DFT results

At the r2SCAN level, VTi<sub>2</sub>Si<sub>3</sub> (Amm2, #38) ((010) biaxial strain, ε = -0.5%) shows an average DOS within approximately ±0.2 eV of the Fermi level of 0.565 states/eV per atom, an energy difference ΔE with respect to the unstrained lattice of 0.645 meV atom⁻¹ and a mean biaxial stress (tension positive) of -1.153 GPa.
According to AM05, Pt<sub>5</sub>Mo (P-62m, #189) has an average DOS within approximately ±0.2 eV of the Fermi level of 1.219 states/eV per atom.
At the PBEsol level, Sc5Pt4Sn (P4/mmm) (+0.8% uniaxial strain along [100]) shows an average DOS within approximately ±0.2 eV of the Fermi level of 0.646 states/eV per atom.
At the r2SCAN level, Rh<sub>2</sub>PuSi<sub>2</sub> (I4/mmm, #139) ((100) biaxial strain, ε = +2%) (remark: not the ground state) shows an average DOS within approximately ±0.2 eV of the Fermi level of 0.711 states/eV per atom, a spin polarisation of the electronic states near the Fermi level of 45.43 %, a largest single-site spin moment (m<sub>max</sub>) of 5.133 μB, an energy difference ΔE with respect to the unstrained lattice of 4.492 meV atom⁻¹ and a mean biaxial stress (tension positive) of 3.926 GPa.
At the HSE06 level, RuNb<sub>3</sub> (Pm-3n, #223) shows an average DOS within approximately ±0.2 eV of the Fermi level of 0.556 states/eV per atom.
At the WC level, ZnPdRuSr<sub>2</sub> (Imm2, #44) shows an average DOS within approximately ±0.2 eV of the Fermi level of 0.630 states/eV per atom.
At the PBEsol level, Al<sub>4</sub>SrBaGe<sub>4</sub> (Cmmm, #65) (+3% shear, axes [100] and [001]) shows an average DOS within approximately ±0.2 eV of the Fermi level of 0.212 states/eV per atom and a shear component of the stress tensor of 0.637 GPa.
At the v2-sregTM level, Pb<sub>2</sub>Ga<sub>4</sub>Ba<sub>3</sub> (C2/m, #12) shows an average DOS within approximately ±0.2 eV of the Fermi level of 0.430 states/eV per atom.
At the HSE06 level, BaZnSb2 (P4/nmm) (+0.8% biaxial strain in the (001) plane) shows an average DOS within approximately ±0.2 eV of the Fermi level of 0.100 states/eV per atom, an energy difference ΔE with respect to the unstrained lattice of 1.171 meV atom⁻¹ and a mean biaxial stress (tension positive) of 0.749 GPa.
According to N12-SX, Ga<sub>3</sub>Al<sub>3</sub>AgSr (P4mm, #99) (remark: doubtful) has an average DOS within approximately ±0.2 eV of the Fermi level of 0.195 states/eV per atom.
At the r2SCAN level, PtZr<sub>3</sub> (Cmcm, #63) shows an average DOS within approximately ±0.2 eV of the Fermi level of 0.994 states/eV per atom, a Hill shear modulus of 35.37 GPa, an aggregate Young's modulus Y (VRH) of 96.01 GPa, a Poisson's ratio ν<sub>H</sub> in the Hill approximation of 0.357, a polycrystalline longitudinal sound velocity of 4.177 km/s and a polycrystalline transverse sound velocity of 1.969 km/s.
According to MVS, HgZn<sub>3</sub>MnZr (R3m, #160) (+2.4% strain along the [0001] axis, no transverse cell relaxation) has an average DOS within approximately ±0.2 eV of the Fermi level of 0.605 states/eV per atom, a spin polarisation of the electronic states near the Fermi level of -21.29 % and a largest single-site spin moment (m<sub>max</sub>) of 3.787 μB.
At the LAK level, Al<sub>4</sub>Ni<sub>3</sub>Co (Pmmm, #47) ((100) biaxial strain, ε = +1%) shows an average DOS within approximately ±0.2 eV of the Fermi level of 0.434 states/eV per atom.
According to LAK, RuPtP (F-43m) (-0.5% biaxial strain in the (110) plane) has an average DOS within approximately ±0.2 eV of the Fermi level of 0.318 states/eV per atom and a mean Fermi velocity ⟨v<sub>F</sub>⟩ of 9.110 10⁵ m/s.
At the r2SCAN level, LaAu2CdGa2 (P-3m1) (+3% uniaxial strain along [0001], other dimensions held) shows an average DOS within approximately ±0.2 eV of the Fermi level of 0.474 states/eV per atom and a tension-positive uniaxial stress of 2.780 GPa.
According to HSE06, VNi (P4/nmm) has an average DOS within approximately ±0.2 eV of the Fermi level of 0.413 states/eV per atom and a mean Fermi velocity ⟨v<sub>F</sub>⟩ of 5.355 10⁵ m/s.